| Crystal | Symmetry | Theory | Remark | Result |
|---|---|---|---|---|
| Cs2K4IBr5 | Cmmm | HSE | - | G_Hill 6.03 GPa; Young's modulus (Voigt–Reuss–Hill average) 15.44 GPa; E_mix (ref. CsK2Br3 and CsK2I3, both I4/mmm) 17.36 meV per atom; polycrystalline Poisson's ratio ν (Hill average) 0.280; polycrystalline longitudinal sound velocity 2.575 km/s; transverse elastic wave velocity in the polycrystal 1.424 km/s |
| potassium indium oxide KInO2 | P63/mmc | GGA-PBEsol | - | G_Hill 49.56 GPa; Young's modulus (Voigt–Reuss–Hill average) 126.7 GPa; C11 186.1 GPa; C12 73.80 GPa; C13 44.94 GPa |
| FeNi5Pt8In2 intermetallic | Fmmm | MACE-MPA-0 (machine-learned potential) | - | G_Hill 68.52 GPa; Young's modulus (Voigt–Reuss–Hill average) 183.4 GPa; ω_max(Γ) of the simulation cell 213.4 cm-1; E_mix (ref. Fe3Pt4In and Ni3Pt4In, both Pmmm) -24.05 meV per atom; polycrystalline Poisson's ratio ν (Hill average) 0.338; polycrystalline longitudinal sound velocity 4.289 km/s |
| TaWCo3 intermetallic | Cc | EAM (force field) | doubtful: it relaxed to a cell whose proportions differ from the given one's by over 8% | G_Hill 79.26 GPa; Young's modulus (Voigt–Reuss–Hill average) 213.8 GPa; ω_max(Γ) of the simulation cell 339.3 cm-1; E_mix (ref. Ta2Co3 and W2Co3, both Fdd2) -6.646 meV per atom; polycrystalline Poisson's ratio ν (Hill average) 0.349; polycrystalline longitudinal sound velocity 5.006 km/s |